Crystal & Space group & Case & Method & Al-N bond length (most elongated bond of this type) under a tensile strain of 12.5% [Å] & Al-N bond length (most elongated bond of this type) under a tensile strain of 15% [Å] & Al-N bond length (most elongated bond of this type) under a tensile strain of 16.2% [Å] & Al-N bond length (most elongated bond of this type) under a tensile strain of 17.5% [Å] \\
\hline
aluminium nitride & P6$_3$mc & ordered alloy with B substituting for 1 of 2 Al atoms, B4 parent lattice, cell formula AlBN$_2$, cell symmetry P3m1, total charge 0, complete (0001) planes of B, [0001] tensile test under uniaxial stress conditions & r2SCAN & 2.179 & 2.285 & 2.344 & 2.407 \\